Simulation summary

## platinum ruthenium nickel silicide (Pt2RuNiSi4) (space group Pm)
r2SCAN results
energy of formation: -0.65 eV per atom